Computed values

r2SCAN meta-GGA run on Mn4TiTaB2 (Amm2), +2.4% uniaxial strain parallel to [100] (remark: doubtful) finished: net spin moment = 1.1 μ_B/atom
MACE-MPA-0 (machine-learned potential) run on CrMn7 (I4/mmm) finished: atomic volume = 11 Å^3/atom
GLLB-SC run on ilmenite-type magnesium metasilicate, -4.5% uniaxial strain parallel to [1-100] finished: hole conductivity effective mass (directional harmonic mean) = 1.575 mₑ
SCAN+rVV10 run on CdUCa2O6 (Fm-3m) finished: ΔHf = -2.7 eV/atom
MACE-MPA-0 (machine-learned potential) run on PtInSi (P4/nmm), -0.75% uniaxial strain along [110] finished: atomic volume = 19 Å^3/atom
r2SCAN meta-GGA run on SnHgAg2SSe3 (Cm) finished: atomic volume = 27 Å^3/atom
r2SCAN meta-GGA run on Zn4CuIrBa2 (Amm2) finished: atomic volume = 23 Å^3/atom
GGA-PBEsol run on Pb4SSe2Te (Cmme) finished: atomic volume = 29 Å^3/atom